formula, space group, theory, result
Ru3Al2Si3, P-1, r²SCAN, stiffness coefficient c44 123 GPa; stiffness coefficient c55 128 GPa; stiffness coefficient c66 133 GPa; stiffness coefficient c14 5.9 GPa; stiffness coefficient c15 -1.1 GPa; stiffness coefficient c16 9.1 GPa
SrCa2ScSe4, P2/m, r2SCAN+rVV10, minimum Sc–Se interatomic distance 2.83 Å; minimum Ca–Se interatomic distance 2.88 Å; minimum Sr–Se interatomic distance 2.99 Å
La2MgSn, P4/mmm, r²SCAN, mean Bader atomic volume of lanthanum 28.2 Å3; mean Bader atomic volume of magnesium 22.2 Å3; mean Bader atomic volume of tin 43.3 Å3
YbCu2, P6_3/mmc, r²SCAN, small-sphere absorption in water over the 400–700 nm range 21 μm²/μm³; small-sphere absorption in water over the 700–1350 nm range 4.1 μm²/μm³
LaY4P5, Immm, r²SCAN, minimum Y–P interatomic distance 2.84 Å; minimum La–P interatomic distance 2.89 Å
Ba2Zn(P3O9)2(O2)5, C2/c, r²SCAN, saturation magnetisation μ_0M_s 0.18 T
Sr2Pt3CuGe4, P-4m2, r²SCAN, D(E_F) 0.41 per eV per atom
Ba3CrU2O9, Cm, r2SCAN+U, average volume per atom 15 Å3/atom